DFT results

Q: What does DD-r2SCANH give for Ag substituting for Mg in MgGeP2 (space group I-42d) (10% Ag)?
A: The theoretical largest spacing between adjacent energy levels near the Fermi level is 1.302 eV, the total spin magnetic moment of the cell is 1 μB and the largest atomic spin magnetic moment is 0.119 μB.
In experiments on undoped MgGeP2 (sphalerite, F-43m), the band gap is 2.0 eV.

Q: What does hybrid DFT (HSE06) give for Br substituting for S (site 2 of 6) in Sc2S3 (space group P-1) (1 in 24)?
A: The theoretical largest spacing between adjacent energy levels near the Fermi level is 2.200 eV and the theoretical occupied-unoccupied gap is 0.000 eV.
Experiment gives undoped Sc2S3 (Fddd) a band gap of 2.8 eV.